Computed values

- chromium rhodium sulfide (CrRh3S4) (P-43m): DFT (r2SCAN) number of 3d electrons per chromium atom in filled states 5.4, occupied Cr 3d band centre relative to E_F -3.02 eV, number of 4d electrons per rhodium atom in filled states 8.1, occupied Rh 4d band centre relative to E_F -3.11 eV, number of 3p electrons per sulfur atom in filled states 4.2, occupied S 3p band centre relative to E_F -5.48 eV
- CeGeI6 (C2/m): r²SCAN+rVV10 number of 5p electrons per iodine atom in filled states 5.1, mean energy of the filled iodine 5p states measured from the valence band edge -1.59 eV
- Cs2Ni3F8 (C2/m): r²SCAN+U number of 5p electrons per cesium atom in filled states 6.0, mean energy of the filled cesium 5p states measured from the valence band edge -5.97 eV, number of 3d electrons per nickel atom in filled states 8.1, mean energy of the filled nickel 3d states measured from the valence band edge -1.78 eV, number of 2p electrons per fluorine atom in filled states 5.8, mean energy of the filled fluorine 2p states measured from the valence band edge -2.84 eV
- thulium(III) sulfide (P2_1/m): DFT (r2SCAN) number of 5d electrons per thulium atom in filled states 1.8, number of 3p electrons per sulfur atom in filled states 4.7, mean energy of the filled sulfur 3p states measured from the valence band edge -2.32 eV
- CaIrO3-type Al2O3 (Cmcm): DFT (r2SCAN) number of 3p electrons per aluminum atom in filled states 0.7, mean energy of the filled aluminum 3p states measured from the valence band edge -4.87 eV, number of 2p electrons per oxygen atom in filled states 5.2, mean energy of the filled oxygen 2p states measured from the valence band edge -3.43 eV
- C16H13NO2 (P-1): r²SCAN+rVV10 number of 2p electrons per nitrogen atom in filled states 3.4, mean energy of the filled nitrogen 2p states measured from the valence band edge -4.72 eV
- TiTa5Nb6 (Immm): DFT (r2SCAN) number of 3d electrons per titanium atom in filled states 2.7, occupied Ti 3d band centre relative to E_F -1.17 eV, number of 5d electrons per tantalum atom in filled states 4.0, occupied Ta 5d band centre relative to E_F -1.63 eV, number of 4d electrons per niobium atom in filled states 4.3, occupied Nb 4d band centre relative to E_F -1.68 eV
- silver platinum chloride (Ag3PtCl8) (C222): r²SCAN+rVV10 number of 4d electrons per silver atom in filled states 9.8, occupied Ag 4d band centre relative to E_F -2.50 eV, number of 5d electrons per platinum atom in filled states 8.0, occupied Pt 5d band centre relative to E_F -4.61 eV, number of 3p electrons per chlorine atom in filled states 5.4, occupied Cl 3p band centre relative to E_F -3.06 eV
- chalcopyrite cadmium germanium arsenide: r²SCAN+rVV10 number of 4d electrons per cadmium atom in filled states 10, mean energy of the filled cadmium 4d states measured from the valence band edge -8.68 eV, number of 4s electrons per germanium atom in filled states 1.3, mean energy of the filled germanium 4s states measured from the valence band edge -9.65 eV, number of 4p electrons per germanium atom in filled states 2.4, number of 4s electrons per arsenic atom in filled states 1.7
- intermetallic Au3SnBi (P2_1/c): DFT (r2SCAN) number of 5d electrons per gold atom in filled states 9.7, occupied Au 5d band centre relative to E_F -4.67 eV, number of 5s electrons per tin atom in filled states 1.7, occupied Sn 5s band centre relative to E_F -7.02 eV, number of 5p electrons per tin atom in filled states 2.5, occupied Sn 5p band centre relative to E_F -3.51 eV
- NbV5(PO4)6 (P1): r²SCAN+U number of 4d electrons per niobium atom in filled states 2.5, mean energy of the filled niobium 4d states measured from the valence band edge -7.11 eV, number of 3d electrons per vanadium atom in filled states 3.2, mean energy of the filled vanadium 3d states measured from the valence band edge -2.02 eV, number of 3p electrons per phosphorus atom in filled states 1.0, mean energy of the filled phosphorus 3p states measured from the valence band edge -7.44 eV
- LiCu5F12 (Cmmm): DFT (r2SCAN) number of 3d electrons per copper atom in filled states 9.0, occupied Cu 3d band centre relative to E_F -2.77 eV, number of 2p electrons per fluorine atom in filled states 5.7, occupied F 2p band centre relative to E_F -4.41 eV
- VNi15Ge4 (P4/mmm): DFT (r2SCAN) number of 4p electrons per germanium atom in filled states 3.1, occupied Ge 4p band centre relative to E_F -5.10 eV
- Rb2Mn(HPO4)(H2PO4)F2 (P2_1): r²SCAN+U number of 3p electrons per phosphorus atom in filled states 1.1, mean energy of the filled phosphorus 3p states measured from the valence band edge -5.89 eV, number of 2p electrons per oxygen atom in filled states 5.1, mean energy of the filled oxygen 2p states measured from the valence band edge -3.62 eV, number of 2p electrons per fluorine atom in filled states 5.7, mean energy of the filled fluorine 2p states measured from the valence band edge -3.46 eV
- strontium zirconium chloride (SrZrCl6) (R-3): r²SCAN+rVV10 number of 4d electrons per zirconium atom in filled states 2.3, number of 3p electrons per chlorine atom in filled states 5.5, mean energy of the filled chlorine 3p states measured from the valence band edge -1.23 eV
- calcium cerium hydride (Ca2CeH8) (Immm): DFT (r2SCAN) number of 5d electrons per cerium atom in filled states 2.6, mean energy of the filled cerium 5d states measured from the valence band edge -2.34 eV, number of 4f electrons per cerium atom in filled states 0.9, mean energy of the filled cerium 4f states measured from the valence band edge -0.80 eV, number of 1s electrons per hydrogen atom in filled states 1.3, mean energy of the filled hydrogen 1s states measured from the valence band edge -2.23 eV